Simulation summary

Compound, Space group, Case, Functional, Remark, Result
"Ru (0001), bare", -, "reaction [C4H7O]* + Ru(chd)(CO)3 → [C4H7O]Ru(chd)(CO)2* + CO (Ru(chd)(CO)3 = tricarbonyl(1,3-cyclohexadiene)ruthenium) at a full inhibitor layer of butanal (bound by butanal → C4H7O* + ½ H2; 3.8 per nm²), less one molecule per cell,, 1.57 nm² cell", rev-vdW-DF2//r²SCAN+rVV10, not checked against measurements; the top may be a constrained point on the way into the layer, apparent barrier (transition state vs. separated reactants) 0.27 eV
Si3≡Si• dangling bond near the Si2N2O/Si(001) interface, -, "1.0 Å into the Si from interface 2, total charge +1, reaction: Si-H + H in a bond of the channel → bare Si + H2", HSE06 + transition-state theory with a kT/h prefactor, one path at one site in one model; the H2 is bound to the site; this method missed its lab check, base-10 logarithm of the reverse rate constant (s⁻¹) including zero-point energy at 125 °C 9.9; base-10 logarithm of the reverse rate constant (s⁻¹) including zero-point energy at 400 °C 11.4
an isolated pair of neutral Ba atoms, -, "lowest electronic state found, relative to the separate atoms", scalar-relativistic PBE0, not checked against measurements, interatomic potential energy U(r) at r = 2.4 Å 3.113 eV; interatomic potential energy U(r) at r = 2.6 Å 1.476 eV; interatomic potential energy U(r) at r = 2.8 Å 0.700 eV; interatomic potential energy U(r) at r = 3 Å 0.314 eV; interatomic potential energy U(r) at r = 3.25 Å 0.071 eV
"HfO2(-111) (monoclinic, fluorinated surface, 18.3 F/nm²)", -, "reaction Hf* + F* + Hacnac(g) → Hf(acnac)* + HF(g) (acnac = 4-iminopent-2-en-2-olate) at a top Hf atom (originally bonded to already come out onto the surface, 6.3 Å from its site, and has 6 F), in a rebuilt form of the surface, 1.31 nm² cell", ωB97M-V//r²SCAN+rVV10, "not checked against measurements; the surface has many rebuilt forms, and lower ones may exist; the surface is metastable, as it has a lower form", ligand-uptake reaction energy -0.95 eV
the gas-phase protolysis RhCl(CO)2 + CH3OH → Rh(CH3O)(CO)2 + HCl, -, -, collision-limit rate theory on PW6B95-D3(BJ)//ωB97X-D3(BJ), "the same calculation in ωB97M-V missed its lab check on rates; no saddle was found, and the real rate may be far lower", upper bound on log10(k∞/cm³ molecule⁻¹ s⁻¹) at 100 °C -21.0; upper bound on log10(k∞/cm³ molecule⁻¹ s⁻¹) at 200 °C -18.7; upper bound on log10(k∞/cm³ molecule⁻¹ s⁻¹) at 300 °C -17.1; upper bound on log10(k∞/cm³ molecule⁻¹ s⁻¹) at 400 °C -16.0
Hf(CH3)2(ads) → Hf(CH2)(CH3)(ads) + H(ads) on HfN(100) with mixed Hf/N termination, -, -, optB88-vdW//rev-vdW-DF2, this method puts whole depositions too far uphill; the program warned about an electronic state, "reaction energy relative to isolated adsorbed species, without coadsorbate interactions -0.02 eV"
"initially bare anatase TiO2(101), after adsorbing 1.7 HCl per nm²", -, 1.16 nm² cell, HSE06//r²SCAN+rVV10, -, "vacuum level shift relative to the unmodified surface, referenced to the electrostatic potential deep in the slab 0.48 eV"
the fourth transition state in the aqueous oxidation of the Ga-P bond of Ga(OH)2(H2O)-PH2 (a cluster model of GaP) by Br2, -, "3 further explicit waters, etchant at 1 mol/L, multistep oxidation; at this point: Ga-P breaks", ωB97M-V/SMD//B3LYP-D4, -, Wiberg bond order between the central Ga and the leaving P 0.31; q_IAO(central Ga) 1.10 e; IAO charge q(P) of the leaving atom 0.33 e
OH(a) → H(a) + O(a) on the (110) face of molybdenum precovered with oxygen at 10.7 atoms/nm², -, 1.12 nm² cell, optB88-vdW//rev-vdW-DF2, not checked against measurements; the layer rearranges into a lower form than its reference; the layer has a lower arrangement that the search missed, "reaction energy relative to isolated adsorbed species, without coadsorbate interactions -0.47 eV"
"HF-induced rupture of the Zn–O bond of Zn(OH)(H2O)2–OIn(OH)2(H2O) in aqueous medium (cluster representing an oxide of In, Ga, Zn or Sn, like IGZO or ITO)", -, "3 further explicit waters, etchant at 1 mol/L, a path on which the metal first binds the new group", r²SCAN-D4/SMD//B3LYP-D4, "this method missed its lab check; includes the metal's uptake of water; the metal may hold too few waters; forms with a further bridge, which can be much lower, were left out", "free energy of the pre-reaction complex with respect to the isolated reactants at 25 °C -27.1 kJ/mol; first transition-state free energy referenced to the reactants at infinite separation (zinc–fluorine bond formation, 25 °C) -20.1 kJ/mol; relative free energy of the pre-cleavage intermediate carrying a new non-aqua ligand on the metal (25 °C, sum of isolated reactants set to zero) -46.1 kJ/mol; G_rel(TS2) at 25 °C (Zn–O bond rupture, isolated reactants = 0) -11.5 kJ/mol; ΔG of the product complex vs. separated reactants (25 °C) -22.0 kJ/mol"
wurtzite AlN with 4.17% B on the cation sublattice, -, "(0001) film at -3% biaxial strain, one quasi-random Al46B2N48 cell", r²SCAN+rVV10, this method missed its lab check, in-plane optical dielectric constant (perpendicular to c) 4.16; ε∞ (E ∥ c) 4.43
glassy Ga2O3, -, "O atom (bonded to 3 Ga; 3.50 Å from the defect) at an O vacancy holding two H (charge 0; as two H on metals; the missing O was bonded to 4 Ga; nearest metals Ga at 1.8 Å, Ga at 2.1 Å, Ga at 2.2 Å, Ga at 2.3 Å and Ga at 3.2 Å)", DFT (r2SCAN), not checked against measurements; a learned potential made the glass; with the core hole its sign may differ, "O 1s XPS binding energy shift (initial-state approximation) referenced to the mean of all O sites in the defect-free film -0.01 eV; O 1s BE shift (initial state only, same atom, defective minus pristine) 0.08 eV"
corundum (alumina), -, "pair made of an Al vacancy and substitutional C on the Al site, charge +3, spin 5/2, about C1 symmetry, nucleus: O with 3 Al at 1.86 to 1.94 Å, 4.12 Å from the atom with the most spin, mean of 2 alike", DD-PBE0 on HSE06 geometries, -, ¹⁷O hyperfine coupling (Axx + Ayy + Azz)/3 -10.8 MHz; A_dip(¹⁷O) (A∥ = A_iso + 2A_dip) -25.1 MHz; quadrupolar coupling constant χ of oxygen-17 -13.8 MHz; N↑ − N↓ in the atom's Voronoi cell 0.813 electrons
polar dissociation of an isolated WOCl molecule to WCl⁺ and O⁻ by electron impact, -, -, B2GP-PLYP-D3(BJ)//ωB97X-D3(BJ), not checked against measurements, thermochemical reaction threshold ΔE(0 K) 14.25 eV
clean ruthenium (0001) versus OH-terminated amorphous HfO2 (6.7 OH/nm²), -, "initial uptake of (cyclopentadienyl)tris(dimethylamido)hafnium after the inhibitor butylphosphonic acid (100 Pa; a full layer wherever it stays), precursor at 10 Pa", transition-state theory on rev-vdW-DF2//r²SCAN+rVV10 (no better than guessing on published processes), "this method missed its lab check on sticking probabilities; first steps on ideal surfaces, not a film's selectivity; one patch of a glass that a learned potential made; this approach missed its lab check on selectivity; uptake on HfO2 is rough; uptake on Ru(0001) may be too low", log10(R_Ru(0001)/R_HfO2) for uptake at 150 °C -73.3; log10(R_Ru(0001)/R_HfO2) for uptake at 250 °C -59.4
a-Si3N4 slab terminated by NH2 (4.3 nm⁻²) and NH (4.3 nm⁻²), -, "reaction N-H* + Ru(C6H6)(chd) → N-Ru(C6H6)(chd·H)* (Ru(C6H6)(chd) = (benzene)(1,3-cyclohexadiene)ruthenium) at a full inhibitor layer of acetic acid (bound by AcOH + NH2* → C2H3O2* + NH3; 4.3 per nm²), less one molecule per cell,, 1.16 nm² cell", HSE06-D3(BJ)//r²SCAN+rVV10, not checked against measurements; a spectator ligand has slipped on or left its metal; its edge-sharing tetrahedra may be unusually reactive; one patch of a glass that a learned potential made; the slab has a lower form, "apparent barrier (transition state vs. separated reactants) 1.40 eV; ΔE‡ (from the adsorbed state) 2.25 eV; transition-state destabilization by the inhibitor (positive if raised), inhibited minus uninhibited surface at their respective best sites 0.45 eV; reaction energy from the separated reactants to the adsorbed products 0.45 eV"
Ge(111) surface with each topmost Ge atom bonded to one H atom, -, "etch step (*Ge)3GeF + HCl(g) → (*Ge)2GeClF + *GeH (HCl breaking the Ge-Ge back bond), 1.25 nm² cell", RPBE//r²SCAN+rVV10, r2SCAN+rVV10 missed its lab check on barriers, intrinsic activation barrier (referenced to the adsorbed reactants) 2.06 eV; E(TS) − E(separated reactants) 1.99 eV; backward barrier 1.21 eV
tetragonal (P42/nmc) HfO2 with La on 9.38% of the cation sites and P on 9.38% of the cation sites, -, "stress-free, one quasi-random Hf26La3P3O64 cell", r²SCAN+rVV10, "the tetragonal cell is distorted, and is tetragonal only on average", mean Bader net atomic charge on lanthanum 2.17 e; mean Bader net atomic charge on hafnium 2.73 e; mean Bader net atomic charge on phosphorus 3.87 e; mean Bader net atomic charge on oxygen -1.39 e
amorphous 4:1:1 indium-gallium-zinc oxide, -, "O atom (bonded to 3 In; 2.87 Å from the defect) at an O vacancy (charge +2; the missing O was bonded to 3 In and 1 Zn; nearest metals In at 2.3 Å, In at 2.4 Å, In at 2.4 Å, Zn at 2.7 Å and Ga at 3.6 Å)", HSE06 on r²SCAN geometries, such values missed their lab check; a learned potential made the glass; includes a lasting rearrangement of the glass, NQCC C_Q for ¹⁷O 4.24 MHz
reaction AlCpCl2* → AlCl2* + (Cp)* on Al/Ni-terminated NiAl(110), -, -, harmonic transition-state theory on r²SCAN+rVV10//rev-vdW-DF2, the same calculation in rev-vdW-DF2 missed its lab check on barriers, "decadic logarithm of the forward rate coefficient in s⁻¹ at 200 °C 12.2; decadic logarithm of the forward rate coefficient in s⁻¹ at 300 °C 12.1; decadic logarithm of the forward rate coefficient in s⁻¹ at 400 °C 12.0; common logarithm of the rate constant of the back reaction in s⁻¹ per site, at 300 °C and unit coverages 10.1; log10 of the fraction of gas-phase collisions with the surface that lead to reaction at 300 °C 0.0"
"gas-to-solid reaction forming one Rh(s) from RhF6(g) and 3/2 SiH4(g), with 3/2 SiF4(g) and 3 H2(g) as by-products", -, -, rev-vdW-DF2, "this method missed its lab check, putting depositions too far uphill", "reaction energy (electronic) -15.02 eV; Gibbs reaction energy at 200 °C, all gases at 1 bar each -16.08 eV; Gibbs reaction energy at 300 °C, all gases at 1 bar each -16.29 eV; Gibbs reaction energy at 400 °C, all gases at 1 bar each -16.51 eV"
glassy InGaZnO4, -, "Ga atom (bonded to 4 O at 1.82 to 1.89 Å), defect-free, quenched sample 4", LAK on r²SCAN geometries, such values missed their lab check; a learned potential made the glass, ⁷¹Ga QCC (C_Q) -12.4 MHz
2H-tungsten diselenide, -, substitutional Pb on the W site, r²SCAN+rVV10, this charge state isn't settled, "nearest-neighbour distance dNN of Pb (neighbour: Se), charge 0 2.70 Å; off-center distance of the Pb dopant, charge state 0 0.08 Å"
[Au(H2O)4]^3+ + C2H3O2^- <=> [Au(C2H4O2)(OH)(H2O)2]^2+ + H2O (aqueous), -, "ligand, in any protonation state: acetate", ωB97M-V/C-PCM//B3LYP-D4 with no outer waters, the same calculation in ωB97M-V/SMD missed its lab check, binding constant expressed as log10 K at 25 °C 43.8
an isolated pair of neutral Sc and Lu atoms, -, "lowest electronic state found, spin-unrestricted", scalar-relativistic r²SCAN, -, N↑ − N↓ at 2.2 Å separation 4; N↑ − N↓ at 2.4 Å separation 4
Pt(111) with its terrace covered by 8.4 F per nm², -, "etch step *PtF5 + *F → PtF6(g) (the Pt is an adatom, and takes F from the terrace), 1.07 nm² cell", r²SCAN+rVV10, not checked against measurements; its electronic state is in doubt, Ea from the initial state of the path 1.00 eV; reverse activation energy from the adsorbed products 0.89 eV
lone iridium adatom at a B step on Ir(111) whose edge has silicon in every second site, -, -, transition-state theory on PBEsol with r²SCAN+rVV10's prefactor, "the same calculation in r2SCAN+rVV10 missed its lab check on barriers; the adatom is metastable, as it's lower once it enters or rearranges the surface; the added element's arrangement is assumed", jump rate per path over the step edge to the lower terrace at 25 °C 20 s⁻¹; jump rate per path over the step edge to the lower terrace at 100 °C 3300 s⁻¹; jump rate per path over the step edge to the lower terrace at 250 °C 1.1e+06 s⁻¹; jump rate per path over the step edge to the lower terrace at 400 °C 2.9e+07 s⁻¹
tantalum nitride, "P-6m2, #187", substitutional Mo on the Ta site, RPBE on r²SCAN geometries, not checked against measurements, solution energy of Mo relative to bulk Mo and bulk Ta 1.38 eV
"ZrO2 in the antipolar orthorhombic phase, space group Pbca (No. 61)", -, "clamped to the polar phase's (001) plane at -1% biaxial strain, in its own lowest orientation", HSE06 on r²SCAN+rVV10 geometries, not checked against measurements, energy above the polar Pca2_1 film -13.2 meV per formula unit
Br in place of one Ti atom 4.2 Å below the Al-terminated γ-TiAl(110) surface, -, indices of the four-atom cell, RPBE on rescaled rev-vdW-DF2 geometries, the same calculation in rev-vdW-DF2 missed its lab check on pure metals, "E_sub (Br from HBr(g) − ½H2(g), Ti to Ti(s)) 2.89 eV"
the gas-phase reaction SbH3 + HF → SbH2F + H2, -, -, transition-state theory on r²SCAN-D4//PBE0-D3(BJ), not checked against measurements; the barrier from the reactants' complex may be much higher, base-10 logarithm of the per-molecule reaction rate in s⁻¹ at 200 °C and p(co-reactant) = 100 Pa -9.9; base-10 logarithm of the per-molecule reaction rate in s⁻¹ at 300 °C and p(co-reactant) = 100 Pa -7.5; base-10 logarithm of the per-molecule reaction rate in s⁻¹ at 400 °C and p(co-reactant) = 100 Pa -5.7
"F at the Mo/TiN coincidence phase boundary, (110) plane of Mo against the N-terminated (111) plane of TiN", -, "one solute atom per 0.98 nm², matched at 14:13 surface cells, rotated by 0.8°, TiN strained by 0.2% and -2.7%", RPBE, "not checked against measurements; an idealized interface, with no sites tried inside the TiN", energy change on moving the solute from a substitutional site in bulk Mo to the most stable segregation site -2.31 eV